r2SCAN+rVV10 shifted to the HSE06 gap run on monoclinic C8H12CuN4O6V2 [P2_1/c] finished: onset of direct absorption at 1 per μm = 3.93 eV, computed onset above band gap = 0.84 eV, onset of direct absorption at 10 per μm = 4.43 eV, direct absorption at 589 nm = 0.00 per μm, efficiency of an ideal solar cell 0.5 μm thick by direct absorption = 1.0 %
r2SCAN shifted to the HSE06 gap run on Rb3CuPd2F9 [C2/m] finished: onset of direct absorption at 1 per μm = 3.14 eV, computed onset above band gap = 0.01 eV, onset of direct absorption at 10 per μm = 3.41 eV, direct absorption at 589 nm = 0.00 per μm, efficiency of an ideal solar cell 0.5 μm thick by direct absorption = 3.1 %
r2SCAN shifted to the HSE06 gap run on monoclinic Ac2CdO6Tc [C2/m] finished: onset of direct absorption at 1 per μm = 3.46 eV, computed onset above band gap = 0.12 eV, onset of direct absorption at 10 per μm = 3.69 eV, direct absorption at 589 nm = 0.00 per μm, efficiency of an ideal solar cell 0.5 μm thick by direct absorption = 1.4 %
r2SCAN shifted to the HSE06 gap run on rhombohedral F6Na2PbSn [R3] finished: onset of direct absorption at 1 per μm = 4.90 eV, computed onset above band gap = 0.00 eV, onset of direct absorption at 10 per μm = 5.18 eV, direct absorption at 589 nm = 0.00 per μm, efficiency of an ideal solar cell 0.5 μm thick by direct absorption = 0.0 %
r2SCAN+rVV10 shifted to the HSE06 gap run on Li2TiCl6 [R-3] finished: onset of direct absorption at 1 per μm = 3.44 eV, computed onset above band gap = 0.03 eV, onset of direct absorption at 10 per μm = 3.63 eV, direct absorption at 589 nm = 0.00 per μm, efficiency of an ideal solar cell 0.5 μm thick by direct absorption = 1.5 %
r2SCAN+rVV10 shifted to the HSE06 gap run on triclinic C9H11O3N [P1] finished: onset of direct absorption at 1 per μm = 4.66 eV, computed onset above band gap = 0.02 eV, onset of direct absorption at 10 per μm = 4.73 eV, direct absorption at 589 nm = 0.00 per μm, efficiency of an ideal solar cell 0.5 μm thick by direct absorption = 0.0 %
r2SCAN shifted to the HSE06 gap run on MgTe3O8 [C2/c] finished: onset of direct absorption at 1 per μm = 3.70 eV, computed onset above band gap = 0.17 eV, onset of direct absorption at 10 per μm = 4.12 eV, direct absorption at 589 nm = 0.00 per μm, efficiency of an ideal solar cell 0.5 μm thick by direct absorption = 0.6 %
r2SCAN+rVV10 shifted to the HSE06 gap run on orthorhombic Rb2S2 (rubidium disulfide) [Immm] finished: onset of direct absorption at 1 per μm = 3.03 eV, computed onset above band gap = 0.27 eV, onset of direct absorption at 10 per μm = 4.67 eV, direct absorption at 589 nm = 0.00 per μm, efficiency of an ideal solar cell 0.5 μm thick by direct absorption = 3.6 %
r2SCAN shifted to the HSE06 gap run on monoclinic HfO8P2Sr [C2/c] finished: onset of direct absorption at 1 per μm = 7.02 eV, computed onset above band gap = 0.07 eV, onset of direct absorption at 10 per μm = 7.37 eV, direct absorption at 589 nm = 0.00 per μm, efficiency of an ideal solar cell 0.5 μm thick by direct absorption = 0.0 %
r2SCAN+rVV10 shifted to the HSE06 gap run on monoclinic C8H12CdN8O4 [P2_1/c] finished: onset of direct absorption at 1 per μm = 4.44 eV, computed onset above band gap = 0.40 eV, onset of direct absorption at 10 per μm = 4.44 eV, direct absorption at 589 nm = 0.00 per μm, efficiency of an ideal solar cell 0.5 μm thick by direct absorption = 0.0 %
r2SCAN shifted to the HSE06 gap with spin–orbit coupling run on orthorhombic Bi3Cl4O4Y [Pmm2] finished: onset of direct absorption at 1 per μm = 3.78 eV, computed onset above band gap = 0.41 eV, onset of direct absorption at 10 per μm = 4.35 eV, direct absorption at 589 nm = 0.00 per μm, efficiency of an ideal solar cell 0.5 μm thick by direct absorption = 0.4 %
r2SCAN+rVV10 shifted to the HSE06 gap run on Na2TlSbS4 [P-421c] finished: onset of direct absorption at 1 per μm = 2.93 eV, computed onset above band gap = 0.22 eV, onset of direct absorption at 10 per μm = 3.07 eV, direct absorption at 589 nm = 0.00 per μm, efficiency of an ideal solar cell 0.5 μm thick by direct absorption = 4.9 %
r2SCAN+rVV10 shifted to the HSE06 gap run on trigonal Cl6InPaTl [P-31c] finished: onset of direct absorption at 1 per μm = 4.69 eV, computed onset above band gap = 1.31 eV, onset of direct absorption at 10 per μm = 5.58 eV, direct absorption at 589 nm = 0.00 per μm, efficiency of an ideal solar cell 0.5 μm thick by direct absorption = 0.2 %
r2SCAN+U+rVV10 shifted to the HSE06 gap run on Sr2CrBr6 [P21/c] finished: onset of direct absorption at 1 per μm = 3.01 eV, computed onset above band gap = 0.07 eV, onset of direct absorption at 10 per μm = 4.98 eV, direct absorption at 589 nm = 0.00 per μm, efficiency of an ideal solar cell 0.5 μm thick by direct absorption = 1.6 %
r2SCAN shifted to the HSE06 gap run on monoclinic O6PbTi2Zn [C2/c] finished: onset of direct absorption at 1 per μm = 4.09 eV, computed onset above band gap = 0.13 eV, onset of direct absorption at 10 per μm = 4.44 eV, direct absorption at 589 nm = 0.00 per μm, efficiency of an ideal solar cell 0.5 μm thick by direct absorption = 0.0 %
r2SCAN shifted to the HSE06 gap run on NaCuTiO3 [Pnma] finished: onset of direct absorption at 1 per μm = 3.26 eV, computed onset above band gap = 0.32 eV, onset of direct absorption at 10 per μm = 3.59 eV, direct absorption at 589 nm = 0.00 per μm, efficiency of an ideal solar cell 0.5 μm thick by direct absorption = 2.3 %
r2SCAN+rVV10 shifted to the HSE06 gap run on triclinic O7Se2U [P-1] finished: onset of direct absorption at 1 per μm = 4.33 eV, computed onset above band gap = 0.09 eV, onset of direct absorption at 10 per μm = 4.55 eV, direct absorption at 589 nm = 0.00 per μm, efficiency of an ideal solar cell 0.5 μm thick by direct absorption = 0.0 %
r2SCAN shifted to the HSE06 gap with spin–orbit coupling run on trigonal As2BiCs3O8 [P-3m1] finished: onset of direct absorption at 1 per μm = 4.39 eV, computed onset above band gap = 0.79 eV, onset of direct absorption at 10 per μm = 4.70 eV, direct absorption at 589 nm = 0.00 per μm, efficiency of an ideal solar cell 0.5 μm thick by direct absorption = 0.0 %
r2SCAN shifted to the HSE06 gap run on orthorhombic NbO4S3Sm3 [Pna2_1] (remark: 4f levels left out) finished: onset of direct absorption at 1 per μm = 3.58 eV, computed onset above band gap = 0.07 eV, onset of direct absorption at 10 per μm = 3.68 eV, direct absorption at 589 nm = 0.00 per μm, efficiency of an ideal solar cell 0.5 μm thick by direct absorption = 1.0 %
r2SCAN+rVV10 shifted to the HSE06 gap run on orthorhombic Cs2O2Sn [P2_12_12_1] finished: onset of direct absorption at 1 per μm = 2.88 eV, computed onset above band gap = 0.01 eV, onset of direct absorption at 10 per μm = 3.17 eV, direct absorption at 589 nm = 0.00 per μm, efficiency of an ideal solar cell 0.5 μm thick by direct absorption = 6.0 %
r2SCAN shifted to the HSE06 gap run on tetragonal AlINiO6 [P4_2nm] finished: onset of direct absorption at 1 per μm = 3.58 eV, computed onset above band gap = 0.54 eV, onset of direct absorption at 10 per μm = 3.97 eV, direct absorption at 589 nm = 0.00 per μm, efficiency of an ideal solar cell 0.5 μm thick by direct absorption = 1.1 %
r2SCAN+U+rVV10 shifted to the HSE06 gap run on monoclinic Br4CoCsK [P2_1/m] finished: onset of direct absorption at 1 per μm = 4.24 eV, computed onset above band gap = 0.05 eV, onset of direct absorption at 10 per μm = 4.40 eV, direct absorption at 589 nm = 0.00 per μm, efficiency of an ideal solar cell 0.5 μm thick by direct absorption = 0.0 %
r2SCAN+rVV10 shifted to the HSE06 gap run on rhombohedral Ag2Br6CsY [R3] finished: onset of direct absorption at 1 per μm = 4.08 eV, computed onset above band gap = 0.89 eV, onset of direct absorption at 10 per μm = 4.28 eV, direct absorption at 589 nm = 0.00 per μm, efficiency of an ideal solar cell 0.5 μm thick by direct absorption = 0.3 %
r2SCAN+rVV10 shifted to the HSE06 gap run on tetragonal At2Ca2Cl5Cs3 [I4/mmm] finished: onset of direct absorption at 1 per μm = 4.84 eV, computed onset above band gap = 0.03 eV, onset of direct absorption at 10 per μm = 5.40 eV, direct absorption at 589 nm = 0.00 per μm, efficiency of an ideal solar cell 0.5 μm thick by direct absorption = 0.0 %
r2SCAN+rVV10 shifted to the HSE06 gap run on monoclinic H7N2O4PZn [P2_1/c] finished: onset of direct absorption at 1 per μm = 6.79 eV, computed onset above band gap = 0.61 eV, onset of direct absorption at 10 per μm = 7.71 eV, direct absorption at 589 nm = 0.00 per μm, efficiency of an ideal solar cell 0.5 μm thick by direct absorption = 0.0 %
r2SCAN+rVV10 shifted to the HSE06 gap run on tetragonal C6H10AuCl [P4_1] finished: onset of direct absorption at 1 per μm = 4.74 eV, computed onset above band gap = 0.08 eV, onset of direct absorption at 10 per μm = 5.15 eV, direct absorption at 589 nm = 0.00 per μm, efficiency of an ideal solar cell 0.5 μm thick by direct absorption = 0.0 %
r2SCAN shifted to the HSE06 gap run on orthorhombic Br4Li2Mg [Cmmm] finished: onset of direct absorption at 1 per μm = 5.83 eV, computed onset above band gap = 0.03 eV, onset of direct absorption at 10 per μm = 6.75 eV, direct absorption at 589 nm = 0.00 per μm, efficiency of an ideal solar cell 0.5 μm thick by direct absorption = 0.0 %
r2SCAN+U shifted to the HSE06 gap run on monoclinic Ca2CoNbO6 [P2_1/m] finished: onset of direct absorption at 1 per μm = 3.10 eV, computed onset above band gap = 0.05 eV, onset of direct absorption at 10 per μm = 3.14 eV, direct absorption at 589 nm = 0.00 per μm, efficiency of an ideal solar cell 0.5 μm thick by direct absorption = 3.4 %
r2SCAN shifted to the HSE06 gap run on Sr3CuPtO6 [C2/c] finished: onset of direct absorption at 1 per μm = 3.32 eV, computed onset above band gap = 0.03 eV, onset of direct absorption at 10 per μm = 3.50 eV, direct absorption at 589 nm = 0.00 per μm, efficiency of an ideal solar cell 0.5 μm thick by direct absorption = 2.1 %
r2SCAN shifted to the HSE06 gap run on tetragonal F8Na2PuSr [I-4m2] finished: onset of direct absorption at 1 per μm = 5.98 eV, computed onset above band gap = 2.06 eV, onset of direct absorption at 10 per μm = 6.29 eV, direct absorption at 589 nm = 0.00 per μm, efficiency of an ideal solar cell 0.5 μm thick by direct absorption = 0.0 %
r2SCAN shifted to the HSE06 gap run on SrAg2V4O12 [P4/nbm] finished: onset of direct absorption at 1 per μm = 3.33 eV, computed onset above band gap = 0.00 eV, onset of direct absorption at 10 per μm = 3.38 eV, direct absorption at 589 nm = 0.00 per μm, efficiency of an ideal solar cell 0.5 μm thick by direct absorption = 2.1 %
r2SCAN shifted to the HSE06 gap run on ZnCm2TiO6 [P21/c] finished: onset of direct absorption at 1 per μm = 4.64 eV, computed onset above band gap = 0.01 eV, onset of direct absorption at 10 per μm = 4.77 eV, direct absorption at 589 nm = 0.00 per μm, efficiency of an ideal solar cell 0.5 μm thick by direct absorption = 0.0 %